LAK predicts that Na3WO4 (I-42m) (remark: doubtful: a missing or small moment may come from starting with too little spin, or none) has a calculated E_gap of 0.00 eV.
HSE12 predicts that Co₄FePtNi₁₂ (P-1, triclinic) has a calculated E_gap of 0.00 eV.